Calculated properties

Calculations on an O atom (bonded to 4 Zn; 3.03 Å from the defect) at interstitial H (charge -1; as a hydroxyl; nearest metals Zn at 2.4 Å, In at 2.5 Å, Zn at 2.6 Å, In at 2.6 Å and Zn at 2.8 Å) in a-InZnO (In:Zn = 1:3) with r2SCAN (remark: not checked against measurements; a learned potential made the glass; metals trap two of the electrons, and in HSE06 such forms are almost never as stable as charge +1; includes a lasting rearrangement of the glass; without the cell's charged background, about 0.2 eV higher per unit of positive charge; with the core hole its sign may differ) yield an initial-state O 1s core-level binding energy shift relative to the O average in the defect-free film of 0.22 eV and an initial-state oxygen 1s core-electron binding energy minus that of the same atom without the defect of 0.11 eV. Calculations on an O vacancy holding two H in amorphous In-Ga-Zn oxide (In:Ga:Zn = 3:1:2) (mean over sites) with DD-PBE0 (remark: a learned potential made the glass; not checked against measurements) yield a ΔE_fill per H from H₂ gas, empty vacancy q = 0, filled vacancy q = 0, EF at CBM (negative = energetically favourable) of 0.32 eV and a ΔE_fill per H from H₂ gas, empty vacancy q = +2, filled vacancy q = 0, EF at CBM (negative = energetically favourable) of -0.01 eV.